Calculated properties

CrSi in P213, (001) surface, 6.8 Å film by WC (remark: doubtful) → calculated band-gap energy 0.0 eV; vs experiment: bulk CrSi (P213): band gap = 0 eV (metallic, no gap)